When Bi2WO6 [C2/m] (-1% biaxial strain in the (100) plane) is calculated with DFT-r2SCAN, the lattice constant a is 16.39 Å, the lattice constant b is 3.780 Å, the lattice constant c is 8.171 Å, the density is 9.351 g/cm³, the mean distance to the nearest neighbour is 2.050 Å and the shortest distance from Bi to its first shell of neighbours is 2.289 Å. As measured, unstrained Bi2WO6 (Pca21) has a density of 9.5 g/cm³.
We ran DFT-r2SCAN on ordered Si0.375Ge0.625 [R3m] and found that its energy of formation is 0.01 eV per atom.